Task: estimate the PBEsol result for Ta4PTe4 [P4/mcc, #124].
Answer: density 8.08 g/cm³ and states at Fermi level 0.32 per eV per atom

Q: What does r²SCAN give for full-Heusler GaNbNi2?
A: The density is 8.90 g/cm³, the cohesive energy is 5.00 eV/atom and the states at Fermi level is 0.522 per eV per atom.

Q: What does r²SCAN give for PbAgSI [P3m1, #156]?
A: The density is 6.52 g/cm³ and the cohesive energy is 2.91 eV/atom.

Task: estimate the r2SCAN+rVV10 result for Bi2BaNa4 [R3m, #160].
Answer: density 4.58 g/cm³ and cohesive energy 2.34 eV/atom

Q: What does r²SCAN give for Nb2BN [Cmcm, #63]?
A: The density is 7.92 g/cm³, the energy above competing phases is 33 meV/atom, the cohesive energy is 7.02 eV/atom and the states at Fermi level is 0.27 per eV per atom.
When Nb2BN (Cmcm) is measured, the density is 7.85 g/cm³ (orthorhombic, powder, X-ray density, nitrogen-deficient Nb2BN(1-x), X-ray diffraction).

Task: estimate the r²SCAN result for InPd3Li3Ge5 [Pbam, #55].
Answer: density 6.93 g/cm³, energy above competing phases 44 meV/atom, cohesive energy 3.62 eV/atom and states at Fermi level 0.22 per eV per atom

Task: estimate the r²SCAN result for cubic Ti3Sb.
Answer: density 6.17 g/cm³, energy above competing phases -35 meV/atom, cohesive energy 4.59 eV/atom and states at Fermi level 0.64 per eV per atom

Q: What does r²SCAN give for Ti2BaO5 [C2/m, #12]?
A: The density is 5.11 g/cm³, the energy above competing phases is 8 meV/atom and the cohesive energy is 6.59 eV/atom.
As measured, Ti2BaO5 (monoclinic, C2) has a density of 5.2 g/cm³ (single crystal).

Task: estimate the r²SCAN result for ZrRb2O3 [Cmcm, #63].
Answer: density 4.39 g/cm³, energy above competing phases -48 meV/atom and cohesive energy 5.28 eV/atom

Q: What does PBE give for Ni2La [I41/amd, #141]?
A: The density is 7.31 g/cm³, the energy above competing phases is 19 meV/atom, the cohesive energy is 4.90 eV/atom and the states at Fermi level is 0.93 per eV per atom.

Q: What does r²SCAN give for delafossite ScCuO2 [R-3m, #166]?
A: The density is 4.59 g/cm³, the energy above competing phases is 9 meV/atom and the cohesive energy is 5.99 eV/atom.

Task: estimate the r²SCAN result for URh2O6 [P42/mnm, #136].
Answer: density 8.43 g/cm³, energy above competing phases -43 meV/atom and cohesive energy 5.70 eV/atom